compound & system & method & remark & ΔE_f w.r.t. 0.25 SrHfO3 + 0.75 CaHfO3 (both perovskite) [meV per formula unit] \\
\hline
SrHfO3 (perovskite, 8 f.u. cell, 6 Ca in place of Sr) & one quasi-random cell, stress-free & PBEsol & not checked against measurements & 35.4 \\